triclinic ordered InP$_{0.75}$Sb$_{0.25}$ (space group P1, no. 1), Pb at the In position (PbIn) (site 1 of 8), 1 in 16 by DFT-LDA (remark: doubtful: it includes the strain energy of another functional's geometry) => substitution energy E$_{sub}$ 1.26 eV
monoclinic Ge1 Si5 (space group P2/c, no. 13), (001) slab, 16.4 Å film, hydrogen-capped by SG4 (remark: doubtful: the cell's symmetry or starting geometry may have kept it from a lower structure) => ionization potential (IP) 4.64 eV
cubic Ag1 Ca1 Cu1 Y1 (space group F-43m, no. 216) by DFT (PBEsol) => N(E) within ~0.4 eV of E$_{F}$ 0.691 states/eV per atom
orthorhombic Ge5 Na1 Si1 (space group Cmc2$_{1}$, no. 36) by DFT (PBEsol) (remark: doubtful: the cell and its end members may not have kept one structure) => formation energy referenced to the Cmcm phases of NaSi$_{6}$ and NaGe$_{6}$ 10.21 meV atom⁻¹
monoclinic Fe1 Ge2 Na1 O6 (space group C2/c, no. 15), (110) slab, 13.1 Å film by DFT-LDA (remark: not the ground state; doubtful: it includes the strain energy of another functional's geometry) => surface energy 0.83 J/m^2
orthorhombic Nb1 P1 Ru1 (space group Pnma, no. 62), (001) slab, 10.7 Å film by DFT-LDA => N(E) within ~0.2 eV of E$_{F}$ 0.665 states/eV per atom
InAlN2 (space group R3m), neutral N vacancy (next to 4 In), 32-atom cell by r2SCAN meta-GGA (remark: doubtful: the moment doesn't fit the electron count, so bands are partly filled on this k-mesh) => total spin moment m$_{s}$ of the cell 0.625 μB, max. atomic spin moment m$_{s}$ 0.051 μB
Zr4Ir4FeCoNi2Al4 (space group I-42m) by PET-OMat-S (machine-learned potential) => E$_{f}$ -0.73 eV per atom
orthorhombic Au2 Cu1 Pd5 (space group Pbam, no. 55), neutral Cu-site vacancy (VCu), 32-atom cell by optB88-vdW => N(E) within ~0.4 eV of E$_{F}$ 1.111 states/eV per atom
orthorhombic H4 O4 P2 Zn1 (space group Pmma, no. 51) by HSE03 => calculated widest DOS gap near the Fermi level E$_{F}$ 5.524 eV, calculated occupied-unoccupied gap 5.524 eV
monoclinic Se1 Sn1 (space group P2$_{1}$/m, no. 11) by rVV10 => E$_{f}$ -0.46 eV per atom [lab value: Se1 Sn1 (Pnma): formation enthalpy = -88.7 kJ/mol]
tetragonal F2 O1 Sb2 Sr2 Ti2 (space group I4/mmm, no. 139), Sn at the Sb position (SnSb), 1 in 8 by rev-vdW-DF2 (remark: doubtful: it includes the strain energy of another functional's geometry) => substitution energy E$_{sub}$ 0.85 eV